Simulation summary

* Cu2GeSTe3Zn (Cm, no. 8): hybrid DFT (HSE06) mixing enthalpy with respect to I-42m Cu2ZnGeTe4 and I-42m Cu2ZnGeS4 27.03 meV/atom
* Cu2GeS2Te2Zn (Fmm2, no. 42): HISS (remark: doubtful: it includes the strain energy of another functional's geometry) mixing enthalpy with respect to I-42m Cu2ZnGeTe4 and I-42m Cu2ZnGeS4 67.01 meV/atom